Computed values

- bare Si(100), with buckled dimers (p(2×2)), Si atom (bonded to H and 3 C) of intact adsorbed SiHMe3, coverage 0.85 per nm²: r2SCAN ΔSCF on r2SCAN+rVV10 geometries (remark: not checked against measurements) initial-state part of the Si 2p3/2 shift (relative to Si bonded to H and 3 C in gaseous SiHMe3) 2.14 eV
- bare Rh(111), Si atom (in C4H13NSi2; bonded to N and 3 C) of reacted SiMe3(NHSiMe3) (split into C4H13NSi2 (on Rh) and 2 × CH3 (on Rh)), coverage 1.01 per nm²: r2SCAN ΔSCF on r2SCAN+rVV10 geometries (remark: not checked against measurements; other products may be lower) initial-state part of the Si 2p3/2 shift (relative to Si bonded to N and 3 C in gaseous SiMe3(NHSiMe3), after adding the adsorbate-free surface's work function) 1.89 eV
- β-Si3N4(0001) with 6.0 NH2 and 6.0 NH per nm², Si atom (in SiH2; bonded to 2 H, and to N of the surface) of the adsorbed product of the step N-SiH3* + H → N-SiH2* + H2 (earlier: SiH3(NiPr2) binds at N-H and loses NiPr2 as HNiPr2), coverage 0.67 per nm²: r2SCAN ΔSCF on r2SCAN+rVV10 geometries (remark: not checked against measurements; the product may have lower forms) initial-state part of the Si 2p3/2 shift (relative to Si bonded to 3 H and N in gaseous SiH3(NiPr2)) -0.27 eV
- bare TiN(100) surface, Si atom (bonded to O and 3 C) of intact adsorbed SiMe3(OEt), adsorbed at an areal density of 0.86/nm²: r2SCAN ΔSCF on r2SCAN+rVV10 geometries (remark: not checked against measurements) initial-state part of the Si 2p3/2 shift (relative to Si bonded to O and 3 C in gaseous SiMe3(OEt), after adding the adsorbate-free surface's work function) 1.03 eV